Q: What does HSE06 hybrid DFT give for WPt<sub>2</sub>Ni (space group Pmmm, #47)?
A: The formation energy is -0.22 eV per atom.

Q: What does MS2 give for Ti<sub>2</sub>CuAl<sub>5</sub> (space group Cmmm, #65) (remark: doubtful: it includes the strain energy of another functional's geometry)?
A: The formation energy is -0.43 eV per atom.